Computed values

[r2SCAN+rVV10] polar orthorhombic (Pca21) HfO2, (001) film at -2% biaxial strain, single domain, axis 1 the long one and 3 along the polarization as counted from fluorite (remark: not checked against measurements): piezoelectric constant e33 = -0.82 C/m², piezoelectric constant e31 = -0.92 C/m², piezoelectric constant e32 = -1.48 C/m², piezoelectric constant e15 = -0.04 C/m², piezoelectric constant e24 = 0.77 C/m²